{"compound": "EtCpH adsorbed on Ni-terminated δ-Ni2Si(100) (axes b < a < c)", "system": "EtCpH: 1-ethylcyclopentadiene", "method": "optB88-vdW//rev-vdW-DF2", "remark": "the same calculation in rev-vdW-DF2 missed its lab check", "adsorption energy (negative if bound) [eV]": -2.19, "formation energy (against CH4(g) and H2(g)) [eV]": 4.89}
{"compound": "amorphous InGaZnO4 cooled from the melt at 270 K/ps", "system": "O atom (bonded to 2 Ga and 1 Zn at 1.82 to 1.99 Å), pristine, quenched model 4", "method": "LAK on r²SCAN geometries", "remark": "such values missed their lab check; a learned potential made the glass", "quadrupole coupling C_Q of ¹⁷O [MHz]": 5.16}
{"compound": "amorphous Si3N4 with 4.3×10¹⁴ cm⁻² NH2 and 4.3×10¹⁴ cm⁻² NH", "system": "reaction [C2F3O2]* + Ru(tmm)(CO)3 → [C2F3O2]Ru(tmm)(CO)2* + CO (Ru(tmm)(CO)3 = tricarbonyl(trimethylenemethane)ruthenium) at a full inhibitor layer of CF3COOH (bound by CF3COOH + NH2* → C2O2F3* + NH3; 3.4 per nm²), less one molecule per cell,, in-plane cell area 1.16 nm², pressure of the gas 10 Pa", "method": "transition-state theory on rev-vdW-DF2//r²SCAN+rVV10", "remark": "not checked against measurements; an unconfirmed saddle; its edge-sharing tetrahedra may be unusually reactive; one patch of a glass that a learned potential made; the slab has a lower form; with estimated vibrations", "log10 of the rate constant of the reaction from the adsorbed state in s⁻¹ (250 °C)": -4.2}
{"compound": "5-fold site on the ScF3(100) surface", "system": "reaction Sc* + 3 F* + Sn(acac)2(g) → Sc vacancy + ScF2(acac)(g) + SnF(acac)(g) at a top Sc atom (originally bonded to 5 F), 1.62 nm^2 surface supercell", "method": "RPBE//r²SCAN+rVV10", "remark": "r2SCAN+rVV10 missed its lab check on which materials etch; the vacancy's form may be peculiar to r2SCAN+rVV10", "overall reaction energy per atom removed [eV]": 3.41}